Calculated properties

Crystal & Space group & System & Theory & Remark & Result \\
\hline
amorphous In2O3 (a-In2O3) & - & In atom (bonded to 5 O at 2.04 to 2.39 Å), no defects, quench #4 & r2SCAN & such values missed their lab check, which had only other elements; a learned potential made the glass & ¹¹⁵In quadrupolar coupling constant C_Q -304 MHz; η_Q 0.22 \\
CsCl-type OsAl(110) exposed to 7.9 oxygen atoms per nm², deposited randomly, post-deposition annealed & - & 2 structures sampled and averaged, surface repeat unit of 102 Å² & PBEsol + Boltzmann transport & the same calculation in r2SCAN missed its lab check on pure metals; the bare face reconstructs in this cell & surface diffuseness 1 − p (0 = fully specular) 0.677; ⟨Δρ·d⟩ per surface, average over current directions, thick film 7.35 μΩ cm nm; one surface's contribution to (ρ − ρ_0)d in a thick film with current along [001] 3.51 μΩ cm nm; one surface's contribution to (ρ − ρ_0)d in a thick film with current along [1-10] 11.22 μΩ cm nm \\
a-SiO2 (free OH areal density 1.4 nm⁻²) & - & recoil ejection of H from the surface, hydrogen at the very top of the slab, attached through 1 H–O bond, recoiling perpendicularly outward, 0 K, 1.45 nm² cell & r2SCAN & a learned potential made the glass & H–O internuclear separation for the bond holding it to the surface before the recoil is applied 0.96 Å; net atomic charge from Bader analysis of the H atom about to be kicked 0.65 e; average Bader charge on the bonded O neighbours prior to recoil -1.44 e \\
non-crystalline In-Ga oxide of metal composition In:Ga = 1:1 & - & Ga atom (neighbours O at 1.86, 1.88 and 1.90 Å; nearest metal Ga at 3.11 Å; 1.95 Å from the defect) with the most spin in its sphere at an O vacancy (charge +1; the missing O was bonded to 3 Ga; nearest metals Ga at 1.8 Å, Ga at 2.0 Å, Ga at 2.5 Å, In at 3.4 Å and Ga at 3.9 Å) & LAK on r²SCAN geometries & a learned potential made the glass; it may ionize in a larger cell; this form is never the stable one in HSE06 & integrated s spin density within the atom's PAW sphere 0.159 electrons; atomic p spin population (PAW sphere) 0.107 electrons; on-site d spin population (PAW sphere) -0.002 electrons \\
BH2OC(CH3)(CHC(CH3)(O))* → BHOC(CH3)(CHC(CH3)(O))* + H* on Co(0001) & - & - & harmonic transition-state theory on r²SCAN+rVV10//rev-vdW-DF2 & the same calculation in rev-vdW-DF2 missed its lab check on barriers & lg(k_fwd/s⁻¹) at 200 °C 9.6; lg(k_fwd/s⁻¹) at 300 °C 10.3; lg(k_fwd/s⁻¹) at 400 °C 10.8; log₁₀(k_−1/s⁻¹), reverse step, per site with θ = 1 for each reacting adsorbate, T = 300 °C 8.5; log10 of the reactive sticking probability at 300 °C 0.0 \\
surface-bound CHCCC on aluminum-terminated Al3Ta(110) & - & - & rev-vdW-DF2 & - & shortest C–Al bond length between adsorbate and surface 1.94 Å; shortest C–Ta bond length between adsorbate and surface 2.30 Å; maximum C-C bond length within the adsorbate 1.44 Å; r(C–H) within the adsorbate 1.10 Å \\
Ni(111) with adsorbed CH3N(C)CH2CNCH & - & - & rev-vdW-DF2 & - & Bader charge on the adsorbate (net) -0.82 e; work function change upon adsorption at one adsorbate per 0.85 nm² -1.25 eV; ω_max of the adsorbate (harmonic) 3045 cm^-1 \\
zinc-blende Ge0.5Si0.5 & F-43m & calcium on the silicon site (CaSi), ordered structure, neutral charge state, off-center Ca & PBEsol (partly with r²SCAN force constants) + T-matrix and Boltzmann transport & the same calculation in r2SCAN missed its lab check; rough, as it's largely extrapolated to long waves; rough, as its electronic state depends on the k-points; the real, disordered material conducts heat much less well; rough, as an atom is too loosely held to be harmonic; rough, as it relaxed to another structure than r2SCAN's; that move may be an artifact of one k-point; rough, as its distortion may be an artifact of one k-point; sensitive to a small gap between the defect's levels & lattice thermal conductivity κ_L (300 K, 1e21 defects/cm³) 5.59 W/m-K \\
gaseous Mo(CO)(N2) & - & name: carbonyl(dinitrogen)molybdenum & CCSD(T)//ωB97X-D3(BJ) & not checked against measurements; a ground state's spin is unsure & AIE 6.14 eV; EA_adiab 1.08 eV; VDE of the anion 1.20 eV \\
Au_Mo defect in a free-standing 2H-MoTe2 monolayer & - & - & HSE06 & the spin is unsure; may be a broken-symmetry spin state; such sites, shapes and spins missed their lab check & net spin magnetic moment (q = +1) 2 Bohr magnetons; net spin magnetic moment (q = 0) 1 Bohr magnetons; net spin magnetic moment (q = -1) 0.0 Bohr magnetons \\
ordered Hf0.5Zr0.5O2 & Pc & platinum on the hafnium site (PtHf), net magnetization 1 μB (q = -1), 0 μB (q = -2), metastable geometry for q = -2 & DD-r²SCAN + one-dimensional multiphonon theory with HSE06 coupling & one vibration describes it poorly; the host also self-traps holes; other routes probably dominate; depends on where the coupling is taken; such values missed their lab check badly, and real capture can be far faster & direct nonradiative multiphonon hole capture cross section at T = 300 K, initial charge state -2 2.6e-24 cm² \\
SiHBr3(a) → SiHBr2(a) + Br(a) step on the C49-TiSi2(021) slab terminated by Si (bulk cell with a < c < b) & - & - & optB88-vdW//rev-vdW-DF2 & the same calculation in rev-vdW-DF2 missed its lab check; the saddle is mainly another motion than the bond's breaking; further bonds break past the saddle & transition-state energy relative to the adsorbed reactant 0.22 eV; transition-state energy relative to the gas-phase reactant -0.32 eV \\
ZrO2:Gd,Ta (12.5 and 12.5 cat%, respectively) in the monoclinic P21/c phase & - & fully relaxed, single Zr24Gd4Ta4O64 SQS & HSE06 & - & one third of the trace of the static dielectric tensor at fixed strain 20.3; smallest eigenvalue of the static ε_r tensor at zero strain change 16.7; intermediate principal static dielectric constant at constant strain 21.1; ε_max^S (static, largest principal value) 23.3 \\
the aqueous equilibrium [BiF(H2O)7]²⁺ + F⁻ ⇌ [BiF2(H2O)5]⁺ + 2 H2O & - & - & ωB97M-V/SMD//B3LYP-D4 with 12 explicit outer waters & this method missed its lab check; the method's mean absolute error on like measurements is 1.8 log units & log10 of the stability constant at 25 °C 3.1; standard Gibbs free energy change for the reaction at 25 °C -17.4 kJ mol⁻¹ \\
Sn2IrCa & Cmcm & at the r2SCAN equilibrium geometry, lattice constants ordered a < c < b & HSE06 + Boltzmann transport with a constant mean free path & the same calculation in r2SCAN missed its lab check & apparent carrier concentration from the magnitude of the mean Hall coefficient at 295 K 1.78 ×10²² cm⁻³; Hall mobility at 295 K normalized to a 1 nm mean free path 1.75 cm2/V·s \\
decomposition of adsorbed BC to B and C adatoms on the Mo(321) facet & - & - & optB88-vdW//rev-vdW-DF2 & not checked against measurements & ΔE_rxn (species adsorbed separately) 0.55 eV \\
cubic Y2O3 & Ia-3 & interstitial molybdenum atom (Mo_i), using elemental reference phases for the atomic chemical potentials & r²SCAN with HSE06 band edges & a lower state may be missing; an unsure finite-size correction; not checked against measurements & midgap formation energy 3.42 eV; equilibrium charge state for a mid-gap Fermi level 3 e \\
wet-chemical oxidation of the silicon–tin bond in Si(OH)3–SnH3 (SiGeSn cluster model) by aqueous peracetic acid & - & 3 more waters included explicitly, 1 mol dm⁻³ etchant, oxidation proceeds stepwise & ωB97M-V/SMD//B3LYP-D4 & this method missed its lab check & reactant-complex free energy at 25 °C, referenced to the free reactants 12.8 kJ mol⁻¹; G(TS1) − G(separated reactants) for Si–O formation at 25 °C 62.8 kJ mol⁻¹; ΔG of the first intermediate (adduct) vs. separated reactants at 25 °C 53.4 kJ mol⁻¹; Gibbs energy of the Si–Sn cleavage/H-transfer transition state TS2 at 25 °C relative to the reactants at infinite separation 55.3 kJ mol⁻¹; Gibbs free energy change at 25 °C from the separated reactants to the second intermediate, with the bond broken and a new group bonded to the central atom 34.0 kJ mol⁻¹; Gibbs energy of the third transition state relative to the separated reactants (Sn-O forms and O-O breaks, 25 °C) 54.1 kJ/mol \\
Si & Fd-3m & S on Si's site at the extrinsic stacking fault on (111), charge 0 & r²SCAN (VASP) & - & defect relaxation volume away from the fault, in the bulk-like region -1.2 Å^3 \\
Rh & Fm-3m & V_Rh migration, host-atom diffusion & PBEsol on r²SCAN geometries & - & activation energy of diffusion with equilibrium vacancies 4.26 eV \\
SiCl2/RuAl(110) adsorption system with a bare substrate & - & molecular adsorption, coverage 1.00 nm⁻² & r²SCAN+rVV10 & at best metastable, as a reacted form is lower in r2SCAN+rVV10 & shortest bond from adsorbate Si to surface Ru 2.35 Å; largest change in silicon-chlorine bond length on adsorption 0.022 Å \\
Ag impurity at the fcc Cu Σ9 (221)[1-10] symmetric tilt GB & - & occupying Cu lattice sites, 2.61 solutes per nm² & r²SCAN + Landauer transport & this method missed its lab check on pure metals' clean boundaries & increase in resistance-area product over the clean boundary 0.012 fΩ m²; ASR (area-specific resistance) 0.260 fΩ m²; mean electron reflection probability 22.9 %; specific Landauer conductance (per unit area) 0.8796 ×10¹⁵ S/m² \\
aqueous cleavage of the Si-N bond of Si(SiH3)(NH2)2-NHSiH3 (a cluster model of silicon-rich nitride) by OH⁻ & - & 3 added explicit waters, c(etchant) = 1 mol/L, along the associative path & LC-ωPBE-D3(BJ)/SMD//B3LYP-D4 & this method missed its lab check; the change with temperature is unreliable; ωB97M-V's Si-N barriers are far below those from measured etch rates & log₁₀(k_TST/s⁻¹) per bond (80 °C, [etchant] = 1 M) 2.8 \\
gas-phase dissociation PdCp(allyl)⁺ → Pd(allyl)⁺ + Cp & - & - & ωB97M-V//ωB97X-D3(BJ) & not checked against measurements & D(0 K) 2.47 eV \\